When a (111)-oriented surface of face-centered cubic Pd (13.4-Å-thick slab) is calculated with r2SCAN+rVV10, the density of states within about 0.2 eV of the Fermi level is 2.215 states/eV per atom.
We ran r²SCAN on Ti7TaC4 [R3m, rhombohedral] and found that its lattice constant a is 6.111 Å and its lattice constant c is 14.93 Å.
We ran PET-OMAD-S (machine-learned potential) on a (100)-oriented surface of RbMgSb [P4/nmm, tetragonal] (12.1-Å-thick slab) and found that its surface energy is 0.43 J/m2.
We ran r2SCAN+D4 on a (001)-oriented surface of Li2O [P4_2/mnm, tetragonal] (13.8-Å-thick slab) and found that its electron affinity is 1.42 eV.
We ran r2SCAN+SOC on Ta3Fe [Pm-3n, cubic] and found that its density of states within about 0.4 eV of the Fermi level is 0.700 states/eV per atom.
We ran WC on a neutral Pt-on-Au antisite (site 2 of 2) in PtAu2Zn [I-4m2, tetragonal] (simulation box of 32 atoms) and found that its density of states within about 0.4 eV of the Fermi level is 0.286 states/eV per atom.
When a neutral Au self-interstitial in Y3Pt2Au3 [P31m, trigonal] (simulation box of 24 atoms) is calculated with OFR2, the density of states within about 0.4 eV of the Fermi level is 0.527 states/eV per atom.
We ran r²SCAN on a neutral Ga-on-Rh antisite in Ir2RhGa6 [P-3m1, trigonal] (simulation box of 36 atoms) and found that its mean outward shift of the defect site's first shell of neighbours is 0.062 Å and its largest shift of a host atom is 0.068 Å.
We ran PBEsol on La3Pt4Cd4 [Immm, orthorhombic] and found that its formation energy is -0.73 eV/atom.
We ran BEEF-vdW on the neutral Mg vacancy (next to 1 As and 3 P) in CaMg2PAs [P3m1, trigonal] (vs. pure elements, 30 atoms/cell) (remark: doubtful: it includes the strain energy of another functional's geometry) and found that its formation energy is 3.18 eV.
When a (010)-oriented surface of CaAu3Sn3 [P2_1/m, monoclinic] (4.7-Å-thick slab) is calculated with LDA (remark: doubtful: it includes the strain energy of another functional's geometry), the surface energy is 0.87 J/m2.
When ScAl2Si [I-4m2] is calculated with optB88-vdW, the density of states within about 0.2 eV of the Fermi level is 0.354 states/eV per atom and the mean Fermi velocity is 6.200 10⁵ m/s.